Computed values

We ran HSE06 hybrid DFT on AgCuAsO4 [I-4] (+1.5% shear strain between [100] and [001]) (remark: doubtful: it relaxed to a cell whose proportions differ from the given one's by over 8%) and found that its largest spin moment on one atom is 0.789 μB, its energy relative to the unstrained cell is 0.197 meV/atom and its shear stress is 0.290 GPa.